1. PtS (platinum sulfide) (No. 131), -2.25% uniaxial strain along [001]: revTPSS calculated smallest direct gap 0.680 eV; vs experiment: unstrained PtS (P42/mmc): optical gap 0.8 eV (300 K, direct)
2. β-SiC, -1% uniaxial strain along [110]: PBE0 calculated smallest direct gap 6.396 eV; vs experiment: unstrained SiC (3C, F-43m): smallest direct gap 5.8 eV (X5v-X1c critical point transition, assigned with band calculation, reflectivity)
3. TlI (Fm-3m): PBE0 calculated smallest direct gap 3.006 eV; vs experiment: TlI (Cmcm): band gap 2.8 eV
4. Sc3AlN4 (scandium aluminum nitride) (No. 156), on the lattice of Ga3AlN4: PBEsol calculated smallest direct gap 2.820 eV
5. rock-salt MgSe (Fm-3m): PBE calculated smallest direct gap 2.618 eV; vs experiment: MgSe (zinc blende, F-43m): band gap 4.05 eV (300 K)
6. YTlSe2 (yttrium thallium selenide) (No. 166): PBEsol calculated smallest direct gap 1.736 eV
7. B2AsSb (P-4m2): MS2 calculated smallest direct gap 1.078 eV
8. GeSiC2 (No. 115): r2SCAN calculated smallest direct gap 2.164 eV